formula; space group; case; functional; net spin moment [μB/atom]
orthorhombic Al4CuMn3; No. 47; (001) plane strained biaxially by +2.4%, remaining dimensions unchanged; PBEsol; 0.77
tetragonal Cu2Ni9Fe; No. 123; uniaxial [001] strain of +1.2%; mTASK; 0.79
monoclinic VHfO4; No. 12; +1.6% isotropic strain within the (001) plane; r2SCAN; 0.17
tetragonal Pd5Pt2Fe2Mn; No. 99; (001) plane strained biaxially by -2.4%, remaining dimensions unchanged; PBEsol; 1.13